First-principles data

Task: estimate the MACE-MPA-0 (machine-learned potential) result for P substituting for Te in trigonal Hf3S3Se2Te [P3m1, #156] (1 out of 4) (remark: doubtful: it includes the strain energy of another functional's geometry).
Answer: substitution energy E_sub 0.8 eV

Task: estimate the PBEsol result for a neutral V vacancy in UV2 [Fd-3m] (24-atom cell, V-rich).
Answer: formation energy E_f -0.5 eV

Task: estimate the HSEsol result for tetragonal MgIr8 [I4/mmm, #139].
Answer: calculated energy gap 0.0 eV

Q: What does PBEsol+DMFT give for rhombohedral Cr3GaHfSe8 [R3m, #160]?
A: The maximum PM-phase persistent d-shell moment is 3.206 μB and the largest instantaneous d-shell magnetic moment is 3.419 μB.

Q: What does PET-OMAD-S (machine-learned potential) give for Sc4SnGeSe2 [P2/m]?
A: The mixing energy relative to Sc2GeSe and Sc2SnSe in the R-3m structure is 25.94 meV/atom.

Task: estimate the MGGAC result for rhombohedral Ca2AuO2Br [R-3m, #166].
Answer: effective mass of electrons 0.56 m0

Q: What does LDA give for monoclinic SrGe2Sb2 [C2/m, #12]?
A: The calculated energy gap is 0.0 eV.

Task: estimate the vdW-DF-cx result for cubic RuPdGaAl [F-43m, #216].
Answer: E_form -0.6 eV atom⁻¹